Calculated properties

Al3N2Sb (P3m1)
functional: HSE06
computed bandgap: 0.00 eV

TaPtSe3Te (Cm)
functional: r2SCAN+D3(BJ)-ATM
atomic volume: 23.9 Å^3/atom